Computed values

DFT-r2SCAN run on CuAu-I ordered InGaAs2, (Sn_In + V_Ga) complex, In and Ga in alternate (001) planes (the real alloy is mostly random), charge -2, atom: As with 1 Ga at 2.47 Å, 1 Sn at 2.59 Å and 1 In at 2.62 Å, 2.3 Å from the defect finished: ground-state q_Bader(As) = -0.50 e, Bader charge difference Δq of As (defective minus pristine crystal) = 0.19 e
DFT-r2SCAN run on GaAs, Os_Ga defect, defect charge of +1 finished: q_Bader(As) averaged over 4 atoms 2.4 Å from the defect center = -0.43 e, q_Bader(Ga) averaged over 12 atoms 4.0 Å from the defect center = 0.65 e
r²SCAN (VASP) run on C (space group Fd-3m), C-site As at the (111) ISF, charge state 0, with its electron or hole retained, as under heavy doping finished: arsenic Bader net charge at the nearest site to the fault plane = 1.6 e, minimum As–C separation for the site nearest the fault plane = 1.776 Å, off-center displacement of As at the site closest to the fault plane = 0.01 Å, Bader charge of As far from the fault = 1.6 e, smallest arsenic–carbon separation well away from the fault = 1.769 Å, distance of the As atom from its ideal site in the bulk-like region far from the fault = 0.00 Å